Calculated properties

GGA-PBEsol predicts that a (111)-oriented film of ThTl3 (thickness of about 11 Å, with substitution of the outermost Th by Y) has a mean distance to the nearest neighbour of 3.220 Å, a height between the outermost atoms of 8.508 Å and a distance from a replaced site to the nearest atom of the rest of the film of 3.146 Å.
GGA-PBE predicts that Pb6SSe5(010) (C2/m) (thickness t = 19.7 Å) has a mean distance to the nearest neighbour of 2.967 Å, a distance between the film's outermost nuclei of 17.48 Å and a shortest distance between two atoms of 2.801 Å.